Computed values

bare (001) surface of monoclinic ZrO2, surface Zr atom (bonded to 4 O, and to Cl of the adsorbate; 0.9 Å below the adsorbate-free surface's top heavy atom) beside reacted SiMe3Cl (split into C3H9Si (on O) and Cl (on Zr)), coverage 0.93 per nm² by r²SCAN on r²SCAN+rVV10 geometries (remark: the surface is metastable, as it has a lower form; other products may be lower) => Bader charge of Zr (ground state) 2.53 e, Bader charge of Zr (with the core hole, counting its charge) 2.56 e